With HSE06, we obtain for PdFeOTe (P4/nmm, #129) (-1.5% uniaxial deformation along [110]) (remark: doubtful: it relaxed to a cell whose proportions differ from the given one's by over 8%) a theoretical band gap of 0.00 eV.